First-principles data

Q: What does LAK on r²SCAN geometries give for an O atom (bonded to 2 In and 2 Ga; 3.13 Å from the defect) at an O vacancy holding one H (charge -1; as H on metal; the missing O was bonded to 2 In and 1 Ga; nearest metals Ga at 1.6 Å, In at 1.9 Å, In at 2.3 Å, In at 3.2 Å and Zn at 3.3 Å) in amorphous phase of In-Ga-Zn-O with 1:2:1 cation stoichiometry (remark: such values missed their lab check; a learned potential made the glass; metals trap two of the electrons, and in HSE06 such forms are almost never as stable as charge +1; the sign means little, as η is near 1)?
A: The quadrupole coupling C_Q of ¹⁷O is -1.46 MHz.

Q: What does r²SCAN give for an O atom (bonded to 2 In, 1 Ga and 1 Zn; 2.46 Å from the defect) at an O vacancy holding one H (charge -1; as H on metal; the missing O was bonded to 2 In and 2 Zn; nearest metals Zn at 1.7 Å, Zn at 1.9 Å, In at 2.7 Å, In at 2.7 Å and Ga at 3.2 Å) in amorphous phase of InGaZnO<sub>4</sub> (270 K/ps quench) (remark: such values missed their lab check; a learned potential made the glass; metals trap two of the electrons, and in HSE06 such forms are almost never as stable as charge +1; includes a lasting rearrangement of the glass)?
A: The quadrupole coupling C_Q of ¹⁷O is 2.69 MHz and the field-gradient asymmetry η is 0.29.

Q: What does HSE06 on r²SCAN geometries give for an O atom (bonded to 2 In and 1 Ga at 1.80 to 2.08 Å) in amorphous phase of In-Ga-Zn-O with 1:3:2 cation stoichiometry (defect-free, quenched sample 5) (remark: such values missed their lab check; a learned potential made the glass)?
A: The quadrupole coupling C_Q of ¹⁷O is 5.66 MHz.

Task: estimate the r²SCAN result for an O atom (bonded to 2 In and 1 Ga; 3.81 Å from the defect) at an O vacancy (charge 0; the missing O was bonded to 2 In and 1 Ga; nearest metals In at 1.6 Å, In at 1.8 Å, In at 2.7 Å, Ga at 2.8 Å and Ga at 3.4 Å) in amorphous In-Ga-Zn oxide (In:Ga:Zn = 2:1:1) (remark: such values missed their lab check; a learned potential made the glass).
Answer: quadrupole coupling C_Q of ¹⁷O 4.59 MHz and field-gradient asymmetry η 0.11